| Crystal | Theory | Conduction band lineup (C measured from Ag5SbS4) [eV] |
|---|---|---|
| cubic C(111)/Ag5SbS4(010) junction | r2SCAN+rVV10 with HSE06 band edges | 2.44 |